Computed values

We ran r²SCAN-L on Co3GaAl2 [P4/mmm] and found that its electronic density of states near the Fermi level (within about 0.2 eV) is 0.532 states/eV per atom.
When La2Pt4ZnAg3 [C222] (+1% biaxial strain in the (100) plane) is calculated with optB86b-vdW, the electronic density of states near the Fermi level (within about 0.2 eV) is 0.363 states/eV per atom.
When MoNi4 [I4/m] (+1.5% biaxial strain in the (001) plane) is calculated with HSE, the electronic density of states near the Fermi level (within about 0.2 eV) is 0.586 states/eV per atom, the elastic strain energy is 3.530 meV atom⁻¹ and the average in-plane stress (tensile positive) is 3.462 GPa.
When SnTi2 [#194] is calculated with WC (remark: doubtful), the electronic density of states near the Fermi level (within about 0.2 eV) is 0.604 states/eV per atom.
When CoPtCu [Imm2] is calculated with DFT-LDA, the electronic density of states near the Fermi level (within about 0.2 eV) is 1.057 states/eV per atom, the Fermi velocity averaged over the Fermi surface is 2.840 10⁵ m/s, the spin polarization near the Fermi level is -68.46 % and the max. atomic spin moment ms is 1.727 μ_B.
When Ga2AuAlBa [#44] is calculated with HSE, the electronic density of states near the Fermi level (within about 0.2 eV) is 0.345 states/eV per atom.
When AlNi2Mg [#123] (constrained to the MgPt2Al lattice) is calculated with r²SCAN, the electronic density of states near the Fermi level (within about 0.2 eV) is 0.544 states/eV per atom, the Fermi velocity averaged over the Fermi surface is 4.452 10⁵ m/s, the polarization-averaged intraband plasma energy is 5.334 eV, the ab-plane unscreened plasma frequency is 5.088 eV, the ωp ∥ c is 5.795 eV and the product of resistivity and electron mean free path, averaged over directions is 10.20 10⁻¹⁶ Ω m².
When CuAuSb2 [#38] is calculated with GGA-PBEsol, the electronic density of states near the Fermi level (within about 0.2 eV) is 0.331 states/eV per atom, the Fermi velocity averaged over the Fermi surface is 7.812 10⁵ m/s, the polarization-averaged intraband plasma energy is 5.560 eV and the product of resistivity and electron mean free path, averaged over directions is 16.14 10⁻¹⁶ Ω m².
We ran r²SCAN on ZnAg3La4 [#123] (at a pressure of 4 GPa) and found that its electronic density of states near the Fermi level (within about 0.2 eV) is 0.868 states/eV per atom.
We ran rVV10 on LiO8 [#22] and found that its electronic density of states near the Fermi level (within about 0.2 eV) is 0.296 states/eV per atom.
When ordered Ge0.5Si3.5C [#160] (biaxially strained by -2% in the (0001) plane) is calculated with AM05, the electronic density of states near the Fermi level (within about 0.2 eV) is 0.156 states/eV per atom.
We ran WC on WSi2C3 [#44] and found that its electronic density of states near the Fermi level (within about 0.2 eV) is 0.449 states/eV per atom.
When Th2NiMgN4 [#25] is calculated with SCAN, the electronic density of states near the Fermi level (within about 0.2 eV) is 0.186 states/eV per atom.
When CuNiRhHf [#47] (biaxially strained by +0.8% in the (001) plane) is calculated with GAM, the electronic density of states near the Fermi level (within about 0.2 eV) is 0.318 states/eV per atom, the Fermi velocity averaged over the Fermi surface is 2.897 10⁵ m/s, the elastic strain energy is 1.346 meV atom⁻¹ and the average in-plane stress (tensile positive) is 1.989 GPa.
When GaCa3N [#221] is calculated with DFT-LDA, the electronic density of states near the Fermi level (within about 0.2 eV) is 0.769 states/eV per atom, the shear modulus (VRH average) is 39.53 GPa, the Hill Young's modulus EH is 95.91 GPa, the C11 is 106.0 GPa, the C12 is 30.62 GPa and the C44 is 40.80 GPa.
We ran HISS+SOC on RhLaP [#109] (-2.4% strain along [110], no Poisson relaxation) and found that its electronic density of states near the Fermi level (within about 0.2 eV) is 0.355 states/eV per atom, its elastic strain energy is 7.385 meV atom⁻¹ and its stress along the uniaxial loading direction (positive for tension) is -5.007 GPa.
When InCuSn [F-43m] is calculated with r²SCAN+rVV10, the electronic density of states near the Fermi level (within about 0.2 eV) is 0.340 states/eV per atom and the Fermi velocity averaged over the Fermi surface is 11.67 10⁵ m/s.
When ZrLiSe2 [#164] (ε_[0001] = +0.75%, uniaxial) is calculated with r²SCAN+SOC, the electronic density of states near the Fermi level (within about 0.2 eV) is 0.407 states/eV per atom, the Fermi velocity averaged over the Fermi surface is 5.133 10⁵ m/s, the elastic strain energy is 0.306 meV atom⁻¹ and the stress along the uniaxial loading direction (positive for tension) is 0.640 GPa.
We ran r²SCAN on LiY2Si2 [#127] and found that its electronic density of states near the Fermi level (within about 0.2 eV) is 0.540 states/eV per atom.
When MnOsAl [P4/nmm] (+2% uniaxial strain along [100]) is calculated with PBEsol+SOC, the electronic density of states near the Fermi level (within about 0.2 eV) is 0.896 states/eV per atom.
When Ta3S2 [#139] is calculated with r²SCAN, the electronic density of states near the Fermi level (within about 0.2 eV) is 0.417 states/eV per atom.
We ran HISS on Al4Sc5La [#123] and found that its electronic density of states near the Fermi level (within about 0.2 eV) is 0.411 states/eV per atom.
We ran GGA-PBEsol on Ba2Sb [#139] (ε_[110] = -1%, uniaxial) (remark: doubtful) and found that its electronic density of states near the Fermi level (within about 0.2 eV) is 0.695 states/eV per atom.
We ran GGA-PBEsol on Cd2AgSc [#225] (biaxially strained by +0.8% in the (111) plane) and found that its electronic density of states near the Fermi level (within about 0.2 eV) is 0.440 states/eV per atom, its Fermi velocity averaged over the Fermi surface is 5.679 10⁵ m/s, its elastic strain energy is 1.400 meV atom⁻¹ and its average in-plane stress (tensile positive) is 1.460 GPa.